Simulation summary

When a surface Cu atom (bonded to 9 Cu, and to Sb of the adsorbate; level with the adsorbate-free surface's top heavy atom; one of 3 alike) beside reacted SbI3 (split into Sb (on Cu) and 3 × I (on Cu)) on bare Cu(111) surface (coverage 1.14 per nm²) is calculated with r2SCAN ΔSCF on r2SCAN+rVV10 geometries (remark: its lab check passed, but had no case like this; other products may be lower), the Cu 2p3/2 core-level binding energy relative to EF (calibrated against one experimental peak) is 932.88 eV, the Cu 2p3/2 binding energy shift relative to the substrate peak is 0.08 eV, the initial-state contribution to the Cu 2p3/2 core-level shift relative to the substrate peak is 0.10 eV and the final-state contribution to the Cu 2p3/2 core-level shift relative to the substrate peak is -0.02 eV.